Computed values

IrVO<sub>4</sub> [Cmcm]
functional: HSE06
average volume per atom: 12.3 A^3/atom

CdZn<sub>2</sub>Sn<sub>3</sub>N<sub>6</sub> [Pna2<sub>1</sub>]
functional: r2SCAN+rVV10
heat of formation: -0.07 eV/atom

Sr2Ca3V3O13 [P-1]
functional: r2SCAN+U
average volume per atom: 14.1 A^3/atom

LiH<sub>4</sub>F<sub>5</sub> [I4/m]
functional: r2SCAN+rVV10
elastic shear modulus: 15 GPa
E: 38 GPa

MgSnP<sub>2</sub> [P-4m2]
functional: r2SCAN+rVV10
average volume per atom: 24.6 A^3/atom

Na4CaPbIn2SeS7 [Pm]
functional: r2SCAN
ρ<sub>calc</sub>: 4.07 g/cm³
decomposition energy (negative if stable): 57 meV atom⁻¹
cohesive energy E<sub>c</sub>: 3.47 eV/atom

Li2ZnGeS4 [Pmn2_1]
functional: r2SCAN
E<sub>ST</sub>(h⁺): 0.19 eV
STH level depth: 0.88 eV

MgCuSn<sub>2</sub>SiAs<sub>5</sub> [P1], neutral v<sub>Cu</sub> center, Cu-rich limit
functional: r2SCAN
formation energy: 0.84 eV

CdHfO<sub>3</sub> [R-3]
functional: r2SCAN
heat of formation: -2.76 eV/atom

MgSi<sub>2</sub>O<sub>5</sub> [Ima2]
functional: HSEsol
average volume per atom: 11.9 A^3/atom

(191) ZrGa<sub>2</sub>Ge surface [Cmcm]
functional: r2SCAN
work function Φ: 4.24 eV

Cu<sub>2</sub>S [P-31c]
functional: r2SCAN
ρ<sub>calc</sub>: 5.92 g/cm³
decomposition energy (negative if stable): 109 meV atom⁻¹
cohesive energy E<sub>c</sub>: 3.69 eV/atom
experiment: Cu2S (chalcocite, orthorhombic): density = 5.6 g/cm³; Cu2S (phase not stated): cohesive energy = 3.55 eV per atom (heats of formation)

Dy<sub>2</sub>Ru<sub>2</sub>GaSi<sub>3</sub> [Pm]
functional: r2SCAN
heat of formation: -0.88 eV/atom

NiTh<sub>2</sub>S<sub>4</sub> [P2<sub>1</sub>]
functional: r2SCANh
calculated minimum vertical gap between the valence and conduction bands: 1.65 eV
calculated energy gap including spin-orbit interaction: 1.61 eV
ρ<sub>calc</sub>: 7.19 g/cm³
decomposition energy (negative if stable): 84 meV atom⁻¹

La<sub>3</sub>GaSe<sub>6</sub> [Cmc2<sub>1</sub>]
functional: r2SCAN+rVV10
elastic shear modulus: 21 GPa
E: 56 GPa

Ba<sub>2</sub>Pt<sub>4</sub>CuSb<sub>3</sub> [P-4m2]
functional: r2SCAN
ρ<sub>calc</sub>: 10.65 g/cm³
decomposition energy (negative if stable): 27 meV atom⁻¹
cohesive energy E<sub>c</sub>: 4.61 eV/atom
electronic DOS g(E<sub>F</sub>): 0.43 per eV per atom